| Crystal | Space group | Theory | Remark | net spin moment [μB/atom] |
|---|---|---|---|---|
| tetragonal ScHf | P4/nmm, tetragonal | r2SCAN+D4 | the magnetic order is undecided | 0.00 |
| orthorhombic Sc2Sn3TeO12 | Cmm2, orthorhombic | r²SCAN | - | 0.00 |